Computed values

tetragonal La₂Au₄Al₃Si (P-4m2) by r²SCAN => elastic constant (C11) 165 GPa, elastic constant (C12) 55.2 GPa, elastic constant (C13) 87.7 GPa, elastic constant (C33) 150 GPa, elastic constant (C44) 52.7 GPa, elastic constant (C66) 36.3 GPa
tetragonal Sc₅Al₂Sb (I4/mcm) by r²SCAN => elastic constant (C11) 150 GPa, elastic constant (C12) 20.5 GPa, elastic constant (C13) 56.2 GPa, elastic constant (C33) 91.5 GPa, elastic constant (C44) 61.7 GPa, elastic constant (C66) 46.1 GPa
trigonal Hg₅SeS₄ (P3m1) by r2SCAN+rVV10 => elastic constant (C11) 77.6 GPa, elastic constant (C12) 53.5 GPa, elastic constant (C13) 45.5 GPa, elastic constant (C33) 89.9 GPa, elastic constant (C44) 10.4 GPa, elastic constant (C14) -0.6 GPa
orthorhombic cobaltous carbonate (CoCO₃) (Pnma) by r2SCAN+U => elastic constant (C44) 85.1 GPa, elastic constant (C55) 49.7 GPa, elastic constant (C66) 42.1 GPa